| compound | symmetry | system | functional | remark | result |
|---|---|---|---|---|---|
| ordered Cd0.875Zn0.125Se0.625Te0.375 | #156 | neutral cadmium monovacancy (site 6 of 7), supercell size: 48 atoms | DFT-r2SCAN | doubtful | net μ_spin per cell 0.137 Bohr magnetons; highest spin magnetic moment among all atomic sites 0.030 Bohr magnetons |
| Cd3In2O6 (cadmium indium oxide) | #160 | phosphorus substituting for oxygen (site 3 of 6), dopant: P, 5.56% | DFT-PBEsol | doubtful: the moment doesn't fit the electron count, so bands are partly filled on this k-mesh | net μ_spin per cell 0.875 Bohr magnetons; highest spin magnetic moment among all atomic sites 0.267 Bohr magnetons |
| SrPdBi2O6 (strontium palladium bismuth oxide) | #146 | silicon substituting for bismuth (site 2 of 2), site fraction 1/8 | SCAN+rVV10 | - | net μ_spin per cell 1 Bohr magnetons; highest spin magnetic moment among all atomic sites 0.217 Bohr magnetons |
| Ga7Te10 (gallium telluride) | #155 | silver substituting for gallium (site 1 of 3), site fraction 1/14 | r²SCAN+rVV10 | doubtful | net μ_spin per cell 0.250 Bohr magnetons; highest spin magnetic moment among all atomic sites 0.025 Bohr magnetons |
| Ga2SiO5 | Cmcm | Ni substituting for Ga, 12.5% Ni | r²SCAN+rVV10 | - | net μ_spin per cell 1 Bohr magnetons; highest spin magnetic moment among all atomic sites 0.851 Bohr magnetons |
| NpAs2 | P4/nmm | neutral Np interstitial, 24-atom cell | DFT-PBEsol | doubtful | net μ_spin per cell 25.03 Bohr magnetons |
| double perovskite MgLa2GeO6 | - | europium substituting for lanthanum, site fraction 1/6 | DFT-r2SCAN | - | net μ_spin per cell 6 Bohr magnetons; highest spin magnetic moment among all atomic sites 6.080 Bohr magnetons |
| Ca2OsInO6 (calcium osmium indium oxide) | #14 | neutral calcium monovacancy, supercell size: 40 atoms | DFT-r2SCAN | not the ground state | net μ_spin per cell 10 Bohr magnetons; highest spin magnetic moment among all atomic sites 1.386 Bohr magnetons |
| Li7TaO6 (lithium tantalum oxide) | #146 | rhenium substituting for tantalum, site fraction 1/4 | DFT-r2SCAN | - | net μ_spin per cell 2 Bohr magnetons |
| scheelite-type LuVO4 | #88 | copper substituting for vanadium, site fraction 1/4 | DFT-PBEsol | - | net μ_spin per cell 2 Bohr magnetons; highest spin magnetic moment among all atomic sites 0.519 Bohr magnetons |
| In5AlN5As | P3m1 | neutral In vacancy (site 4 of 5), 36-atom cell | r²SCAN+rVV10 | doubtful: a label or description may not fit the structure that was computed | net μ_spin per cell 0.123 Bohr magnetons; highest spin magnetic moment among all atomic sites 0.020 Bohr magnetons |
| two-layer pseudowollastonite (CaSiO3) | C2/c | Zr substituting for Ca (site 2 of 2), 1 in 6 | DFT-r2SCAN | - | net μ_spin per cell 2 Bohr magnetons |